First-principles data

r2SCAN gives β-Ga2O3 (C2/m) a calculated E_g^dir of 2.967 eV. Experiment gives Ga2O3 (C2/m) a smallest direct gap of 4.9 eV (β, ARPES). GW (G0W0 from PBE) gives MgCdZnO3 (P3m1) (-2% biaxial strain in the (11-20) plane) a calculated E_g^dir of 2.496 eV. HSE06@PBE predicts that ordered Hg₀.₂₅Zn₀.₇₅S (P3m1) (+1.12% shear strain between [1-100] and [11-20]) has a calculated E_g^dir of 1.714 eV. HSE06@PBE gives ordered Cd₀.₅Zn₀.₅SnO₃ (R3) a calculated E_g^dir of 2.974 eV. GW (G0W0 from PBE) gives ordered Sn₀.₅Si₀.₅O₂ (Pmmm) a calculated E_g^dir of 3.818 eV. r2SCAN gives F1 La1 Mg2 Te3 (P6̄m2) (+1.6% biaxial strain in the (0001) plane) a calculated E_g^dir of 1.789 eV. WC predicts that ordered Sn₀.₁₂₅Ge₀.₁₂₅Si₀.₇₅ (P4̄2m) (+2.25% uniaxial strain along [110]) has a calculated E_g^dir of 0.147 eV. PBE gives ordered Hf₀.₅Zr₀.₅O₂ (I4₁/a) (+1.6% uniaxial strain along [001]) a calculated E_g^dir of 4.459 eV.